{"formula": "O interstitial near the m-HfO₂(001)/a-SiO₂ interface", "case": "0.3 Å into the monoclinic HfO2 from interface 2, bonded to 2 Si at charge +2, bonded to 2 Si at charge -2", "xc": "HSE06", "remark": "one site in one model; a metastable level; the defect moves or rebonds away from this site; this method missed its lab check", "transition level above valence band of monoclinic HfO2 (0/-1) [eV]": 2.79, "transition level below conduction band of monoclinic HfO2 (0/-1) [eV]": 2.89, "transition level above valence band of amorphous SiO2 (0/-1) [eV]": 3.40, "transition level below conduction band of amorphous SiO2 (0/-1) [eV]": 4.07, "transition level above valence band of monoclinic HfO2 (-1/-2) [eV]": 2.15, "transition level below conduction band of monoclinic HfO2 (-1/-2) [eV]": 3.53}